DFT results

When an interstitial Au atom in alpha-alumina (charge 0, spin 1/2, about C1 symmetry, nucleus: Al with 5 O at 1.77 to 2.10 Å, 2.41 Å from the atom with the most spin) is calculated with hybrid DFT (HSE06) (remark: this charge is never the stable one), the ²⁷Al C$_{Q}$ is -6.81 MHz, the EFG asymmetry (V$_{xx}$ − V$_{yy}$)/V$_{zz}$ is 0.71, the net unpaired spin inside the atomic Voronoi polyhedron is 0.044 electrons, the s-orbital spin population in the atom's PAW sphere is 0.009 electrons, the l = 1 component of the spin population in the atom's PAW sphere is 0.010 electrons and the integrated d spin density inside the atomic PAW sphere is 0.004 electrons.